First-principles data

* CsTlCeF6 (space group P312): r2SCAN + spin-orbit coupling valence spin splitting 2 meV, conduction spin splitting 1 meV
* tetragonal K2CaMgF6 (space group P4/mmm): r2SCAN + spin-orbit coupling valence spin splitting 0.00 meV, valence spin splitting coefficient α 0.00 eV Å, conduction spin splitting 0.00 meV, conduction spin splitting coefficient α 0.00 eV Å
* orthorhombic RbLi2(NH2)3 (space group Cmcm): r2SCAN + spin-orbit coupling valence spin splitting 0.00 meV, valence spin splitting coefficient α 0.00 eV Å, conduction spin splitting 0.00 meV, conduction spin splitting coefficient α 0.00 eV Å
* C18H6F10 (space group P-1): r2SCAN + spin-orbit coupling valence spin splitting 0.00 meV, valence spin splitting coefficient α 0.00 eV Å, conduction spin splitting 0.00 meV, conduction spin splitting coefficient α 0.00 eV Å
* hexagonal NaCaSb (space group P-62m): r2SCAN + spin-orbit coupling valence spin splitting 0.00 meV, conduction spin splitting 0.00 meV
* tetragonal Rb2TlCaBr5 (space group P4/mmm): r2SCAN + spin-orbit coupling valence spin splitting 0.00 meV, valence spin splitting coefficient α 0.00 eV Å, conduction spin splitting 0.00 meV, conduction spin splitting coefficient α 0.00 eV Å
* tetragonal Tl5AuCl4 (space group I4/m): r2SCAN + spin-orbit coupling valence spin splitting 0.00 meV, valence spin splitting coefficient α 0.00 eV Å, conduction spin splitting 0.00 meV, conduction spin splitting coefficient α 0.00 eV Å
* C10H10AgF6N4PS (space group P21212): r2SCAN + spin-orbit coupling valence spin splitting 35 meV, valence spin splitting coefficient α 0.14 eV Å, conduction spin splitting 2 meV
* rhombohedral Ba2AgAs (space group R-3m): r2SCAN + spin-orbit coupling valence spin splitting 0.00 meV, valence spin splitting coefficient α 0.00 eV Å, conduction spin splitting 0.00 meV, conduction spin splitting coefficient α 0.00 eV Å
* Sr2HgP2 (space group Cmc21): r2SCAN + spin-orbit coupling valence spin splitting 0.00 meV, valence spin splitting coefficient α 0.28 eV Å, conduction spin splitting 0.00 meV, conduction spin splitting coefficient α 0.12 eV Å
* triclinic (H3O)Na3(UO2)2(SeO3)4·H2O (space group P-1): r2SCAN + spin-orbit coupling valence spin splitting 0.00 meV, valence spin splitting coefficient α 0.00 eV Å, conduction spin splitting 0.00 meV, conduction spin splitting coefficient α 0.00 eV Å
* monoclinic BaP2 (space group C2/m): r2SCAN + spin-orbit coupling valence spin splitting 0.00 meV, valence spin splitting coefficient α 0.00 eV Å, conduction spin splitting 0.00 meV, conduction spin splitting coefficient α 0.00 eV Å
* orthorhombic Ca3AlP3 (space group Pnma): r2SCAN + spin-orbit coupling valence spin splitting 0.00 meV, valence spin splitting coefficient α 0.00 eV Å, conduction spin splitting 0.00 meV, conduction spin splitting coefficient α 0.00 eV Å
* orthorhombic Li5(PO4)F2 (space group Amm2): r2SCAN + spin-orbit coupling valence spin splitting 0.00 meV, conduction spin splitting 0.00 meV
* K2CuInCl6 (space group Fm-3m): r2SCAN + spin-orbit coupling valence spin splitting 0.00 meV, valence spin splitting coefficient α 0.00 eV Å, conduction spin splitting 0.00 meV, conduction spin splitting coefficient α 0.00 eV Å
* rhombohedral Sr2AuN (space group R3m): r2SCAN + spin-orbit coupling valence spin splitting 13 meV, conduction spin splitting 30 meV, conduction spin splitting coefficient α 0.43 eV Å